Within GFN1-xTB (tight binding), monoclinic Al1 As1 Ga1 In2 P3 [Cm, monoclinic] (-1% biaxial strain in the (010) plane) is found to have a strain-induced change in total energy of 1.709 meV per atom and an average in-plane stress (σ$_{xx}$ + σ$_{yy}$)/2 (tensile > 0) of -1.174 GPa.

tetragonal Ge1 Nb1 Ti1 [I4/mmm, tetragonal] was studied in r2SCAN+rVV10, where its density of states N(E) averaged over approximately E$_{F}$ ± 0.2 eV equals 0.516 states/eV per atom.

tetragonal Ag2 Co1 S4 Sn1 [I$\bar{4}$2m, tetragonal] (-0.8% biaxial strain in the (100) plane) was studied in vdW-DF, where its highest spin moment of any atom equals 2.246 μ_B.

Within DFT (LDA), cubic Au2 S1 [Pn$\bar{3}$m, cubic] (remark: doubtful: the result may owe much to the strain of another method's geometry) is found to have a theoretical direct band gap of 1.928 eV.

tetragonal Au1 Ba1 Si3 [I4mm, tetragonal] was studied in SevenNet-0 (machine-learned potential), where its bulk elastic modulus equals 77 GPa.

trigonal Cs1 H1 K1 P1 [P3m1, trigonal] was studied in DFT-PBEsol, where its lowest zone-center optical phonon frequency (negative if imaginary) equals 66.34 1/cm, its relative permittivity ε$_{r}$ (electronic contribution, averaged over directions) equals 4.641 and its long-wavelength refractive index n$_{∞}$ averaged over polarisation directions equals 2.154.

Within DFT-PBEsol, rhombohedral Ga1 In4 P1 Sb4 [R3m, rhombohedral] is found to have a cell volume per atom of 31.5 Å^3/atom.

Within DFT (r2SCAN), tetragonal Li1 N1 S1 Sr2 [P4/mmm, tetragonal] is found to have a strong-absorption edge at α = 10 × 10⁴ cm⁻¹ of 2.587 eV, a 589 nm reflectivity of 19.91 %, a n at 589 nm of 2.603, an extinction coefficient κ (λ = 589 nm) of 0.140, a n at 193 nm of 2.072 and an extinction coefficient κ (λ = 193 nm) of 1.171.

BaAs2B2O7 [R32] was studied in DFT (r2SCAN), where its cell volume per atom equals 12.8 Å^3/atom.

tetragonal La1 N1 Pt1 Si1 [P4/nmm, tetragonal] was studied in hybrid DFT (HSE06), where its bulk elastic modulus equals 158 GPa.

Ir4Sb4Se3S [R3] (on the lattice of Ir4Bi4Se3S) was studied in hybrid DFT (HSE06), where its lowest zone-center optical phonon frequency (negative if imaginary) equals 100.8 1/cm.

Within LAK, cubic Ge1 Ru2 Ti1 [Fm$\bar{3}$m, cubic] (+1.8% shear strain between [110] and [001]) (remark: doubtful: the gap is so narrow that the bands may be crossed or inverted) is found to have a theoretical direct band gap of 0.483 eV.

monoclinic Bi1 Cd1 P1 [C2, monoclinic] was studied in optB88-vdW (remark: doubtful: it includes the strain energy of another functional's geometry), where its E$_{form}$ equals 0.06 eV atom⁻¹.

cubic ordered Hf$_{0.5}$Ti$_{0.5}$Ru [Fm$\bar{3}$m, cubic] was studied in SevenNet-0 (machine-learned potential) (remark: without LO-TO splitting), where its highest optical phonon frequency at Γ equals 171 1/cm.

NaScIn2Cl6 [R3] was studied in DFT (r2SCAN), where its cell volume per atom equals 27.4 Å^3/atom.

HfZrCSb [P63mc] was studied in r2SCAN+rVV10, where its E$_{form}$ equals -0.92 eV atom⁻¹.

Within DFT (r2SCAN), rhombohedral Cs2 K2 S1 Se1 [R3m, rhombohedral] is found to have an ω$_{max}$(Γ) of the simulation cell of 169.6 1/cm and a ΔH$_{mix}$ relative to Cs$_{4}$SSe (R$\bar{3}$m) and K$_{4}$SSe (R$\bar{3}$m) of 45.61 meV per atom.

Within DFT (r2SCAN), orthorhombic Ba1 Ca1 Se3 Zn1 [Cmcm, orthorhombic] is found to have a hole effective mass (harmonic mean over directions) of 0.513 m_0.

As measured, unstrained ZnS (2H, P63mc) has a band gap of 3.91 eV (2 K, gap at Gamma). Within DD-RSH-CAM, wurtzite ZnS [P6$_{3}$mc, hexagonal] (+1.5% shear strain between [0001] and [1-100]) is found to have a theoretical energy band gap of 4.13 eV.

Within r2SCAN+D4, trigonal Hg2 Mg1 S6 Zn3 [P3m1, trigonal] (at 2 GPa) is found to have a cell volume per atom of 21.3 Å^3/atom.

hexagonal Cr3 Ta4 [P6/mmm, hexagonal] was studied in PET-OMat-S (machine-learned potential), where its C$_{44}$ equals 85.52 GPa, its Hill-averaged Poisson ratio equals 0.316, its speed of sound (longitudinal, polycrystalline) equals 5.075 km s⁻¹, its transverse elastic wave velocity in the polycrystal equals 2.632 km s⁻¹ and its Debye temperature Θ$_{D}$ from the average sound velocity equals 351.7 K.

AgPt5 [P4/mmm] was studied in hybrid DFT (HSE06), where its density of states N(E) averaged over approximately E$_{F}$ ± 0.2 eV equals 0.900 states/eV per atom.

Within HSE12, monoclinic Ra4 S1 Se5 Sr2 [C2/m, monoclinic] is found to have a theoretical energy band gap of 3.31 eV.

tetragonal La1 Zn4 [I4/mmm, tetragonal] (on the lattice of LaAu4) was studied in DFT (r2SCAN), where its mean nearest-neighbour distance equals 2.684 Å and its ⟨d⟩ from the Zn site to its 9 NNs equals 2.994 Å.